We ran PBE on HfInZr [Ima2] and found that its theoretical band gap is 0.00 eV.